Simulation summary

compound; system; method; remark; quadrupole coupling C_Q of ⁶⁷Zn [MHz]
low-density non-crystalline InGaZnO4 (mass density 5.24 g/cm³); "Zn atom (bonded to 5 O; to 4 O without the defect; 2.56 Å from the defect) at interstitial H (charge -1; as a hydroxyl; nearest metals Zn at 2.5 Å, Zn at 2.6 Å, In at 2.8 Å, Ga at 2.9 Å and Zn at 3.1 Å)"; LAK on r²SCAN geometries; "such values missed their lab check; a learned potential made the glass; the structure isn't a minimum in HSE06; metals trap two of the electrons, and in HSE06 such forms are almost never as stable as charge +1"; 18.4